Calculated properties

Task: estimate the PBE result for the tantalum niobium silicide Ta₂NbSi₆ (C222, orthorhombic) (biaxially strained by +1.6% in the (100) plane).
Answer: D(E) averaged from about 0.2 eV below to about 0.2 eV above E_F 0.397 states/eV per atom, E_strained − E_unstrained 10.26 meV atom⁻¹ and mean biaxial stress (tension positive) 6.813 GPa

Q: What does revPBE+D3(BJ) give for hcp lanthanum (biaxially strained by -0.8% in the (0001) plane)?
A: The D(E) averaged from about 0.2 eV below to about 0.2 eV above E_F is 1.760 states/eV per atom, the average Fermi velocity is 3.944 10⁵ m/s, the E_strained − E_unstrained is 0.640 meV atom⁻¹ and the mean biaxial stress (tension positive) is -0.447 GPa.

Q: What does rev-vdW-DF2 give for InSb (indium antimonide) (P4/nmm, tetragonal) (remark: doubtful)?
A: The D(E) averaged from about 0.2 eV below to about 0.2 eV above E_F is 0.497 states/eV per atom and the average Fermi velocity is 7.743 10⁵ m/s.

Q: What does r²SCAN give for Sc₂MoN₂O₂ (P-6m2, hexagonal) (P = 2.5 GPa)?
A: The D(E) averaged from about 0.2 eV below to about 0.2 eV above E_F is 0.178 states/eV per atom and the maximum atom-resolved spin moment is 0.452 Bohr magnetons.